Calculated properties

At the hybrid DFT (HSE06) level, an atomically thin sheet of CaO shows an electron affinity χ of 1.2 eV.